| Formula | Symmetry | Case | Theory | Remark | Result | measured |
|---|---|---|---|---|---|---|
| SrAu2 | P6/mmm, #191 | (11-20) surface, 7.2 Å film | WC | - | theoretical electronic band gap 0.00 eV | - |
| RuC2 | Pmmn | (100) surface, 6.4 Å film | PBEsol | - | work function φ 4.75 eV | - |
| Ge3C | R3m, #160 | - | PET-OMAD-S (machine-learned potential) | - | c44 33.31 GPa; VRH Poisson's ratio 0.302; empirically predicted hardness HV 6.592 GPa | - |
| orthorhombic InS | Pnnm | (001) surface, 3.9 Å film | HSE06@PBE | - | electron affinity (EA) 3.82 eV | - |
| BaSr4O5 | Immm, #71 | (010) surface, 7.8 Å film | PBEsol | - | electron affinity (EA) 1.24 eV | - |
| NiAg3 | - | (111) film, about 9 Å thick | WC | - | work function φ 4.74 eV | - |
| InAlN2 | P3m1, #156 | Sc substituting for In, 1 in 9 | PBE | - | substitution energy -3.62 eV | - |
| ZrPdNi2Si4 | Pm, #6 | - | PBEsol | - | N(E) within ~0.4 eV of EF 0.423 states/eV per atom | - |
| CoNiCu | I4mm, #107 | - | PBEsol | doubtful: it includes the strain energy of another functional's geometry | formation energy 0.09 eV atom⁻¹ | - |
| PtCu2 | I4/mmm, #139 | (001) surface, 19.6 Å film | LDA | doubtful: it includes the strain energy of another functional's geometry | surface formation energy 2.12 J/m^2 | - |
| zinc-blende AlAs | F-43m | (110) surface, 4.0 Å film | WC | - | ionization potential 5.69 eV | AlAs (F-43m): ionisation energy 6 eV |
| Ga3PAsSb | Imm2, #44 | (100) surface, 10.1 Å film | LDA | - | electron affinity (EA) 4.45 eV | - |
| NaTl-type NaIn | - | (001) surface, 5.6 Å film | PBE | - | surface formation energy 0.42 J/m^2 | - |
| GaAl2P3 | Imm2, #44 | (010) surface, 5.8 Å film | PBE | - | surface formation energy 0.97 J/m^2 | - |
| ZrTi2SnTe8 | P2/m | - | LDA | - | N(E) within ~0.4 eV of EF 0.524 states/eV per atom | - |
| CsCl | - | (110)-oriented film, about 8 Å thick, with Tl for the outermost Cs | r2SCAN | - | electron affinity (EA) 3.53 eV | - |
| ScInGaAlN4 | P2/m, #10 | neutral Sc on the In site, 32-atom cell, from the pure elements | PET-OMat-S (machine-learned potential) | - | formation energy E_f -4.65 eV | - |
| CdZnTe2 | P1, #1 | Al substituting for Zn (site 2 of 2), 1 in 8 | r2SCAN+rVV10 | doubtful: it includes the strain energy of another functional's geometry | substitution energy 1.26 eV | - |
| Co2ZnGe | Fm-3m, #225 | - | PBEsol | - | mean atomic volume 11.4 Å3/atom | - |
| CdS | - | (110) film, about 15 Å thick, with Se for the outermost S | PBE | - | electron affinity (EA) 4.51 eV | - |
| SrPbTiSnO6 | F-43m, #216 | - | PBE+U | - | electron band mass 0.43 m_0 | - |
| CaPbZrHfO6 | R3m, #160 | - | MACE-MPA-0 (machine-learned potential) | doubtful: the cell and its end members may not have kept one structure | mixing energy relative to Pb2ZrHfO6 and Ca2ZrHfO6 in the R3m structure 4.767 meV atom⁻¹ | - |
| Cd2Hg2TeSSe2 | Pm | - | PET-OMAD-S (machine-learned potential) | - | mean atomic volume 29.0 Å3/atom | - |
| Ga6AlInN8 | Cm, #8 | - | PBEsol | - | hole conductivity effective mass (directional harmonic mean) 0.532 m_0; mixing energy relative to Ga3AlN4 and Ga3InN4 in the Cm structure 5.293 meV atom⁻¹ | - |